Computed values

Task: estimate the r²SCAN+rVV10 result for the etch step CHF3(g) → CHF2 (on 2 Zr) + F (on 1 Zr) (CHF3 breaking its C-F bond) on clean ZrN(100) surface (1.36 nm² slab cell) (remark: not checked against measurements; its electronic state is in doubt).
Answer: activation barrier (from the adsorbed state) 0.67 eV, transition-state energy (relative to the separated reactants) 0.17 eV, reverse barrier 3.56 eV and overall barrier (largest rise from any state to a later one) 0.67 eV

Q: What does r²SCAN+rVV10 give for hydroxylated m-ZrO2 (001) surface, bridging OH density 7.5 nm⁻², following replacement of 3.7 OH nm⁻² by Br (1.07 nm² slab cell) (remark: from a provisional projection)?
A: The mean Br-Zr ICOHP (added Br bonded to 1 Zr) is -3.06 eV and the mean Br-Zr bond order ICOBI (added Br bonded to 1 Zr) is 0.58.

Task: estimate the HSE06 on r²SCAN geometries result for an O atom (bonded to 2 In and 1 Ga at 1.79 to 2.12 Å) in amorphous oxide of In and Ga in the atomic ratio 1:2 (pristine, quenched model 3) (remark: such values missed their lab check; a learned potential made the glass; the sign means little, as η is near 1).
Answer: quadrupole coupling C_Q of ¹⁷O 5.14 MHz

Q: What does r²SCAN ΔSCF on HSE06 geometries give for an In atom (bonded to 6 O at 2.12 to 2.23 Å; 3.8 Å from the defect's centre; 2.1 Å into the amorphous In2O3 from the interface) at an In vacancy with added 3 H (charge 0; 3.4 Å into the amorphous In2O3 from the interface) in a stack of non-crystalline HfO2 layer over a non-crystalline In2O3 underlayer (remark: atoms' shifts narrowly missed their lab check; one small model of the interface; includes a wider rearrangement of the stack)?
A: The core-level In 3d binding-energy shift (relative to the mean line inside the amorphous In2O3 without the defect) is -0.25 eV.

Q: What does DD-PBE0 on HSE06 geometries give for the strontium-lithium pair (Sr_Hf–Li_i) in monoclinic HfO2 (charge 0, spin 1/2, about C1 symmetry, nucleus: Hf with 7 O at 2.02 to 2.70 Å and 1 Li at 2.57 Å, 2.7 Å from the atom with the most spin) (remark: this charge is never the stable one)?
A: The net spin on the atom (in its Voronoi cell) is -0.013 electrons.

Task: estimate the harmonic transition-state theory on optB88-vdW//rev-vdW-DF2 result for HCOOH* → COOH* + H* on Ru(0001) with 3.1 Me-amd per nm² (1.59 nm² cell, Me-amd: N,N'-dimethylacetamidinate) (remark: the same calculation in rev-vdW-DF2 missed its lab check on clean surfaces' barriers).
Answer: log10 of the forward rate constant in s⁻¹ (200 °C) 7.5, log10 of the forward rate constant in s⁻¹ (300 °C) 8.2, log10 of the forward rate constant in s⁻¹ (400 °C) 8.7 and log10 of the backward rate constant in s⁻¹ (300 °C, per site at unit coverages) 2.5

Task: estimate the PBEsol result for Zr at the Mo/TiN coincidence phase boundary, (110) plane of Mo against the Ti-terminated (111) plane of TiN (A = 0.98 nm² per solute, coincidence lattice of 14:13 surface meshes, azimuthal rotation 0.8°, TiN strained by 0.2% and -2.7%) (remark: the same calculation in r2SCAN missed its lab check; an idealized interface, with no sites tried inside the TiN).
Answer: Rice-Wang change in the work of separation per solute atom (negative if embrittling) (solute on the Mo fracture surface) -1.13 eV

Task: estimate the r2SCAN result for orthorhombic PdSi (Pnma, #62) (isostructural with MnP, axes chosen so that b < a < c, pulled parallel to [001], only the axial stress nonzero).
Answer: volume change (at 15% tensile strain) 1.1 %, volume change (at 17.5% tensile strain) 1.0 % and volume change (at 20% tensile strain) 0.6 %

Q: What does r2SCAN give for Zn on B's site in HfB2 (P6/mmm)?
A: The Bader charge of Zn is -0.66 e, the magnetic moment of Zn is 0 μB, the relaxation volume is 10.1 Å³ and the shortest Zn-B distance is 1.97 Å.

Q: What does rev-vdW-DF2//r²SCAN+rVV10 give for the reaction B-N-H* + AlMe3 → B-N-AlMe2* + CH4 (next cycle's ligand exchange; following N-H* + BCl3 → N-BCl2* + HCl and then N-BCl2* + NH3 → N-BCl(NH2)* + HCl and then N-BCl(NH2)* + NH3 → N-B(NH2)2* + HCl; the grafted B is bonded to one NH of the surface) on β-Si3N4(0001) with NH2 at 6.0 × 10¹⁴ cm⁻² and NH at 6.0 × 10¹⁴ cm⁻² (A_cell = 1.50 nm²) (remark: r2SCAN+rVV10 missed its lab check on barriers)?
A: The activation barrier (from the adsorbed state) is 1.18 eV, the transition-state energy (relative to the separated reactants) is -0.15 eV and the reverse barrier (from the adsorbed products) is 1.72 eV.

Q: What does r2SCAN give for Ni replacing Cu at the coincident-site interface formed by Al-terminated θ-CuAl2(001) and Ta-terminated WC-type TaN(0001) (substituting at the Cu site of greatest compression, areal density one solute per 1.08 nm², 3:15 cell matching, rotation angle 15°, TaN in-plane strains of 0.1% and -3.7%) (remark: not checked against measurements; an idealized interface, with no sites tried inside the TaN)?
A: The segregation energy from a substitutional site in bulk CuAl2 (negative if bound) is 0.03 eV.

Task: estimate the r2SCAN result for an In atom (neighbours O at 2.02, 2.13, 2.14, 2.23 and 2.29 Å; nearest metal Zn at 3.00 Å; 4.92 Å from the defect) at an O vacancy with one H 2.4 Å away (charge 0; as H on metal; the missing O was bonded to 1 Ga and 2 Zn; the metals nearest to the vacant site are Zn at 1.6 Å, Ga at 1.8 Å, Ga at 2.7 Å, Zn at 2.9 Å and Zn at 3.4 Å) in amorphous indium gallium zinc oxide with an atomic ratio of In:Ga:Zn = 1:3:6 (remark: not checked against measurements; a learned potential made the glass; this method's Ga and In couplings were 30 to 70% too small in two measured radicals; the isotropic part lacks core polarization; this form is never the stable one in HSE06).
Answer: isotropic ¹¹⁵In hyperfine coupling 69.7 MHz, principal ¹¹⁵In hyperfine value (smallest in size) 67.2 MHz, principal ¹¹⁵In hyperfine value (middle in size) 67.7 MHz and principal ¹¹⁵In hyperfine value (largest in size) 74.1 MHz

Task: estimate the rev-vdW-DF2 result for adsorbed CH3CH2I on Me-amd-precovered (2.5 nm⁻²) Rh(111) (1.57 nm² cell, Me-amd: N,N'-dimethylacetamidinate) (remark: this method missed its lab check on clean surfaces; the clean surface's cell may differ in width).
Answer: change in adsorption energy from the clean surface (positive if weaker) 0.31 eV

Q: What does r²SCAN+rVV10 give for the band of the O-H stretch of hydrogen-bonded OH bonded to Si (the lower in wavenumber of 2 such; one mode per cell) at the reacting site after the step O-H* + HfCl4 → O-HfCl3* + HCl on α-quartz SiO2(10-10) with 7.6 vicinal silanols per nm² (1.3 nm² per periodic cell) (remark: such values missed their lab check in r2SCAN+rVV10; the product may have lower forms)?
A: The harmonic wavenumber is 3477 cm-1 and the harmonic wavenumber with D in place of H is 2533 cm-1.

Task: estimate the HSE06 result for the nitrogen-phosphorus pair (NC–PC) in 4H-SiC (most stable geometry for each charge state) (remark: the pair may not be bound; not checked against measurements).
Answer: lowest principal value of the elastic dipole (positive if it expands the crystal) (charge +2, Fermi level at the valence band top) 6.6 eV, middle principal value of the elastic dipole (positive if it expands the crystal) (charge +2, Fermi level at the valence band top) 16.1 eV and highest principal value of the elastic dipole (positive if it expands the crystal) (charge +2, Fermi level at the valence band top) 16.1 eV

Q: What does DD-r²SCAN give for C on O's site next to Mg on Al's site in alpha-Al2O3 (R-3c) (in its lowest form at each charge) (remark: not checked against measurements)?
A: The relaxation volume (charge +1, Fermi level at the valence band top) is 8.1 Å³, the relaxation volume (charge +1, Fermi level at the conduction band bottom) is 16.1 Å³, the slope of the formation energy with tensile biaxial strain in the (001) plane (charge +1, Fermi level at the valence band top) is -229 meV/%, the slope of the formation energy with tensile strain under uniaxial stress along [100] (charge +1, Fermi level at the valence band top, minimum over orientations) is -187 meV/% and the slope of the formation energy with tensile strain under uniaxial stress along [100] (charge +1, Fermi level at the valence band top, maximum over orientations) is -27 meV/%.

Q: What does rev-vdW-DF2//r²SCAN+rVV10 give for the reaction SiH3* → SiH2* + H* (decomposition of an adsorbed fragment; the group's H moves to a surface Al atom that is three or more bonds from its site, and its Si atom bonds to a surface N atom that is two bonds from its site) at two bonded surface atoms (Al-H and N-SiH3) on AlN(10-10) slab, otherwise clean (A_cell = 1.23 nm²) (remark: r2SCAN+rVV10 missed its lab check on barriers)?
A: The activation barrier is 1.15 eV and the reverse barrier is 0.22 eV.

Q: What does ωB97M-V//ωB97X-D3(BJ) give for the reactant complex of the gas-phase ligand exchange Nb(CH3)3Cl2 + SiH3N(CH3)2 → Nb(N(CH3)2)(CH3)3Cl + SiH3Cl (singlet) (remark: not checked against measurements)?
A: The enthalpy at 298 K relative to the separated reactants is -17.0 kJ/mol.

Task: estimate the r2SCAN result for an O atom (bonded to 2 Hf at 2.10 to 2.25 Å and 2 W at 2.14 to 2.28 Å; 2.9 Å from the defect's centre; 1.7 Å into the amorphous HfO2 from the electrode's outer plane) at interstitial H (1.2 Å outside the electrode's outer plane) in a stack of amorphous HfO2 layer between (110)-oriented tungsten electrodes with an additional 6.2 oxygen atoms per square nanometre (remark: one small model of the interface; the stack has a lower, rebuilt form).
Answer: Bader charge of O (ground state) -1.31 e and gain of electrons on the atom with a core hole (in the bands within about 1 eV of the Fermi level) -0.01

Task: estimate the optB88-vdW//rev-vdW-DF2 result for CH2C* → CHC* + H* on the Al-terminated Ni2Al3(10-11) surface (remark: not checked against measurements).
Answer: reaction energy (each species adsorbed separately) 0.54 eV

Task: estimate the HSE06 on r²SCAN geometries result for an O atom (bonded to 2 In and 2 Ga; 3.77 Å from the defect) at interstitial H (charge -1; as a hydroxyl; nearest metals Zn at 2.3 Å, Zn at 2.4 Å, Zn at 2.6 Å, Ga at 2.8 Å and Ga at 3.5 Å) in amorphous indium gallium zinc oxide with an atomic ratio of In:Ga:Zn = 1:2:1 (remark: such values missed their lab check; a learned potential made the glass; metals trap two of the electrons, and in HSE06 such forms are almost never as stable as charge +1; includes a lasting rearrangement of the glass).
Answer: quadrupole coupling C_Q of ¹⁷O 3.02 MHz

Task: estimate the r2SCAN result for an O atom (neighbours Zn at 1.94 Å (which has 5 O), Zn at 1.97 Å (4 O), Zn at 1.97 Å (5 O), Zn at 2.02 Å (4 O); 2.39 Å from the defect) at interstitial H (charge -1; as H on metal; nearest metals Zn at 1.7 Å, Zn at 1.7 Å, Zn at 2.6 Å, Zn at 2.7 Å and Zn at 2.9 Å) in amorphous oxide of In and Zn in the atomic ratio 1:2 (remark: not checked against measurements; a learned potential made the glass; usually not the lowest form at this charge; includes a lasting rearrangement of the glass; without the cell's charged background, about 0.2 eV higher per unit of positive charge; with the core hole its sign may differ).
Answer: initial-state O 1s binding-energy shift (relative to its element's mean in the defect-free film) -0.59 eV and initial-state O 1s binding-energy shift (relative to the same atom without the defect) -0.57 eV

Q: What does HSE06-D3(BJ)//r²SCAN+rVV10 give for the reaction O-H* + SiH2Cl2 → O-SiH2Cl* + HCl (first ligand exchange) on hydroxylated bixbyite In2O3(111), with 3.4 bridging OH per nm² (1.78 nm² cell) (remark: the saddle covers only part of the step)?
A: The computed gap of the thin slab with its surface states (at the transition state) is 2.57 eV.

Task: estimate the PBEsol result for cubic RuSi (Pm-3m, #221) (pure shear stress on the (123) plane in the [11-1] direction).
Answer: true shear stress (at 1.4% shear strain) 1.81 GPa, true shear stress (at 3.5% shear strain) 4.66 GPa, true shear stress (at 7% shear strain) 9.32 GPa and true shear stress (at 10.5% shear strain) 13.4 GPa